{"formula": "Rh₂AsBi(010) surface", "sg": "P2₁/c", "case": "9.8 Å film", "xc": "r²SCAN+SOC", "E_surf [J m-2]": 0.8}
{"formula": "RhPt2Sn4", "sg": "R-3m", "case": "(10-11) surface, 3.6 Å film", "xc": "r²SCAN+SOC", "remark": "doubtful: it includes the strain energy of another functional's geometry", "E_surf [J m-2]": 0.9}
{"formula": "Cr₃Rh₄(100) surface", "sg": "I4/mmm", "case": "5.3 Å film", "xc": "PET-OMat-S (machine-learned potential)", "remark": "doubtful: the cells may differ in a second way, such as a distortion that only some of them made, so their differences needn't come from the stated change", "E_surf [J m-2]": 2.4}
{"formula": "CdS (cadmium sulfide)", "sg": "R3m", "case": "(112̄0) surface, 10.3 Å film", "xc": "LDA", "remark": "doubtful: it includes the strain energy of another functional's geometry", "E_surf [J m-2]": 0.5}
{"formula": "Ta₅Ni₈(101̄1) surface", "sg": "R3̄m", "case": "4.1 Å film", "xc": "optB88-vdW", "remark": "doubtful: it includes the strain energy of another functional's geometry", "E_surf [J m-2]": 2.8}
{"formula": "TaW₆(101̄0) surface", "sg": "R3̄", "case": "3.4 Å film", "xc": "HSE06", "remark": "doubtful: it includes the strain energy of another functional's geometry", "E_surf [J m-2]": 3.8}
{"formula": "AgAl(001) surface", "sg": "Pmmn", "case": "14.2 Å film", "xc": "r2SCAN", "E_surf [J m-2]": 1.5}
{"formula": "Pb₃SnSe₂Te₂(010) surface", "sg": "Cm", "case": "8.8 Å film", "xc": "r2SCAN", "E_surf [J m-2]": 0.2}
{"formula": "IrPtNi3Al5", "sg": "P4mm", "case": "(110) surface, 8.2 Å film", "xc": "PBEsol", "E_surf [J m-2]": 1.8}
{"formula": "TiNi₂Cu(001) surface", "sg": "Pmmn", "case": "8.7 Å film", "xc": "r2SCAN", "E_surf [J m-2]": 2.2}
{"formula": "LiCrSe₂(112̄0) surface", "sg": "R3̄m", "case": "7.3 Å film", "xc": "r²SCAN+rVV10", "E_surf [J m-2]": 1.0}
{"formula": "PtB (platinum monoboride)", "sg": "P3̄m1", "case": "(112̄0) surface, 9.2 Å film", "xc": "r²SCAN+SOC", "remark": "doubtful: it includes the strain energy of another functional's geometry", "E_surf [J m-2]": 1.9}